Calculated properties

Sr2Ca2Si3GeN4 (Pm, #6) by DFT-HSE06 (remark: doubtful: it includes the strain energy of another functional's geometry) => ΔH_mix relative to SrCaGe2N2 (P21/m) and SrCaSi2N2 (P21/m) 24.51 meV/atom